Simulation summary

According to HSEsol, FeMoHf2 (Fm-3m) has a calculated energy gap of 0.00 eV.

At the r²SCAN level, Al2Li2SeS3 (C2) shows a cell volume per atom of 20.6 Å³/atom.